{"compound": "Sc2InGaO6", "space_group": "R3", "method": "r2SCAN", "remark": "doubtful", "hole mass (harmonic mean over directions) [m_e]": 2.228}
{"compound": "Cu4AgNi2Ru", "space_group": "R-3m", "method": "r2SCAN", "lattice constant a [Å]": 4.115, "lattice constant c [Å]": 20.19, "density [g/cm³]": 9.764, "mean distance to the nearest neighbour [Å]": 2.479}